Computed values

Formula; Symmetry; Case; Method; Remark; Formation energy relative to that of Sn on Co's site [eV]
cobalt disilicide; Fm-3m; Sn on Si's site near Si on Co's site; DFT-r2SCAN; not checked against measurements; -0.39